Crystal, Symmetry, Method, Remark, Result
TiP2S6, "Fdd2, orthorhombic", DFT-r2SCAN, -, hole mass parallel to the c-axis 1.8 mₑ; hole effective mass along the a axis 2.0 mₑ; hole eff. mass (b direction) 2.4 mₑ
NiRhGe2, "Pmn2_1, orthorhombic", DFT-r2SCAN, -, principal EFG component Vzz at the Ni site 1.37 ×10²¹ V/m²; EFG asymmetry parameter η at the Ni site 0.22; magnitude of the Ni quadrupole coupling constant 5.37 MHz; highest pure quadrupole resonance frequency of nickel 2.70 MHz; principal EFG component Vzz at the Rh site 3.93 ×10²¹ V/m²; EFG asymmetry parameter η at the Rh site 0.64
RbEr2Cu3S5, "Cmcm, orthorhombic", DFT-r2SCAN, 4f levels left out, energy above the convex hull 0.0 meV atom⁻¹; mass density 5.78 g/cc
Li3Nd3W2O12, "Ia-3d, cubic", r2SCAN shifted to the HSE06 gap, -, photon energy at which the direct absorption coefficient reaches 10 μm⁻¹ 5.23 eV; direct absorption coefficient at 589 nm 0.00 per μm; ideal solar cell efficiency for a 0.5 μm thick absorber with direct absorption only 0.0 %